{"formula": "rhombohedral Cu3PtCo4O8", "sg": "R-3m", "xc": "PET-OMAD-S (machine-learned potential)", "energy of mixing ΔE_mix (reference states: PtCoO2 and CuCoO2, both in space group R-3m) [meV atom⁻¹]": 12.99}